Simulation summary

formula; case; functional; defect formation energy [eV]
Y2C2IBr; neutral antisite bromine on the iodine sublattice in a sheet, 24-atom host supercell, chemical potentials taken from the elemental phases; PBE; -0.7